DFT results

Compound & Case & Method & Remark & Result \\
\hline
atomic N on Cl-precovered Rh(111) (6.0 Cl/nm²) & 1.01 nm² cell & optB88-vdW//rev-vdW-DF2 & the same calculation in rev-vdW-DF2 missed its lab check on clean surfaces & formation energy referenced to gas-phase NH$_{3}$ and H$_{2}$ 0.94 eV; change in adsorption energy relative to the clean surface (positive = weaker binding) 0.57 eV \\
NHN_ads on iridium (100) & - & rev-vdW-DF2 & this method missed its lab check & formation energy referenced to gas-phase NH$_{3}$ and H$_{2}$ 0.74 eV \\
NH$_{2}$NH adsorbed on the Ru(0001) surface precovered with 5.9 × 10^14 CH$_{3}$/cm² & 1.02 nm² cell & optB88-vdW//rev-vdW-DF2 & the same calculation in rev-vdW-DF2 missed its lab check on clean surfaces & formation energy referenced to gas-phase NH$_{3}$ and H$_{2}$ 0.44 eV; change in adsorption energy relative to the clean surface (positive = weaker binding) 0.37 eV \\
NH$_{2}$NH adsorbed on the Mo(321) surface precovered with 3.6 × 10^14 N(CH$_{3}$)$_{2}$/cm² & 1.11 nm² cell & optB88-vdW//rev-vdW-DF2 & the same calculation in rev-vdW-DF2 missed its lab check on clean surfaces & formation energy referenced to gas-phase NH$_{3}$ and H$_{2}$ 0.08 eV; change in adsorption energy relative to the clean surface (positive = weaker binding) 0.44 eV \\